First-principles data

We ran r2SCAN+rVV10 on a short-circuited Ru(0001)/Hf$_{0.5}$Zr$_{0.5}$O$_{2}$(111)/Ru(0001) capacitor with a polar Pca2_1 film (6 cation planes thick, ordered alloy, hcp Ru strained to fit the film, abrupt single-domain model, polarization counted from cubic fluorite, with 1/2 N added for each outermost cation at its top interface, polarized away from the top interface, at the interface that the polarization points away from) (remark: not checked against measurements) and found that its number of contacts from film N to electrode Ru, normalized by interface area is 13.3 per nm², its length of the shortest contact between nitrogen in the film and ruthenium in the electrode is 1.89 Å, its average N–Ru contact length (N in the film, Ru in the electrode) is 1.95 Å, its number of contacts from film O to electrode Ru, normalized by interface area is 8.8 per nm², its length of the shortest contact between oxygen in the film and ruthenium in the electrode is 2.17 Å and its average O–Ru contact length (O in the film, Ru in the electrode) is 2.26 Å.
We ran r2SCAN+rVV10 on a capacitor stack at 0 V (film: wurtzite GaN (0001), both electrodes: Ru (0001)) (8 cation planes thick, hcp Ru strained to fit the film, abrupt single-domain model, at the interface that the polarization points away from) (remark: not checked against measurements) and found that its number of contacts from film N to electrode Ru, normalized by interface area is 11.4 per nm², its length of the shortest contact between nitrogen in the film and ruthenium in the electrode is 2.14 Å, its average N–Ru contact length (N in the film, Ru in the electrode) is 2.15 Å, its number of contacts from film Ga to electrode Ru, normalized by interface area is 26.6 per nm², its length of the shortest contact between gallium in the film and ruthenium in the electrode is 2.74 Å and its average Ga–Ru contact length (Ga in the film, Ru in the electrode) is 3.07 Å.